Simulation summary

| Compound | Symmetry | System | Functional | Remark | Isotropic ¹⁷O hyperfine coupling a [MHz] | Axial ¹⁷O hyperfine coupling b (A∥ = a + 2b) [MHz] | Quadrupole coupling eQVzz/h of ¹⁷O [MHz] | Net spin on the atom (in its Voronoi cell) [electrons] |
|---|---|---|---|---|---|---|---|---|
| monoclinic HfO2 | P2_1/c | S(O)–Ta(Hf), charge -1, spin 1, on the O site with 3 Hf at a mean 2.08 Å, about C1 symmetry, nucleus: O with 3 Hf at 2.13 to 2.18 Å and 1 Ta at 2.19 Å, 2.19 Å from the atom with the most spin | DD-PBE0 on HSE06 geometries | - | -0.16 | 2.37 | 0.64 | 0.082 |
| alpha-Al2O3 | R-3c | C(Al)–V(Al), charge +2, spin 2, about C1 symmetry, nucleus: O with 3 Al at 1.87 to 1.94 Å, 9.35 Å from the atom with the most spin, mean of 2 alike | DD-PBE0 on HSE06 geometries | the ground state is unsure | -13.6 | -31.5 | -13.9 | 0.814 |